Q: What does r2SCAN+rVV10 give for cluster of 3 Mg atoms on Ag(111) (lowest flat-lying form)?
A: The shortest Mg-Mg distance within the cluster is 3.10 Å, the shortest distance to a surface Ag atom is 2.70 Å, the net Bader charge on the cluster is 2.60 e, the net Hirshfeld spin moment on the cluster is 0.0 μB and the adhesion energy against the free cluster frozen in this shape (positive if bound) is 4.42 eV.

Task: estimate the r2SCAN+rVV10 result for Mg_5/TiO2(110) (rutile, clean surface) (lowest flat-lying form) (remark: depends on the slab's thickness).
Answer: shortest Mg-Mg distance within the cluster 2.92 Å, shortest distance to a surface O atom 1.94 Å, net Hirshfeld spin moment on the cluster 0.0 μB and adhesion energy against the free cluster frozen in this shape (positive if bound) 10.02 eV

Task: estimate the r2SCAN+rVV10 result for Mg 5-atom cluster on α-cristobalite SiO2(101) with 4.9 F per square nanometre (lowest flat-lying form) (remark: the flat form may be barely stable, or a saddle; the flat form isn't level).
Answer: shortest Mg-Mg distance within the cluster 3.17 Å, shortest distance to a surface F atom 3.35 Å, net Bader charge on the cluster 0.21 e, net Hirshfeld spin moment on the cluster 0.0 μB and adhesion energy against the free cluster frozen in this shape (positive if bound) 0.49 eV